At the DFT (r2SCAN) level, IrV (space group #65) shows a mean interband ε2 from 800 to 2500 nm of 51.
At the DFT (r2SCAN) level, Zn3PdSc2 (space group #69) shows a states at the Fermi level of 0.49 per eV per atom.